Simulation summary

Calculations on a (10-10) slab of K-Pt-Ga compound KPt3Ga2 in P6/mmm with r²SCAN yield a WF of 2.87 eV.
Calculations on BaSrZrNbO6 in F-43m with r2SCAN+rVV10 yield a net magnetic moment μ of 0.00 μB/atom.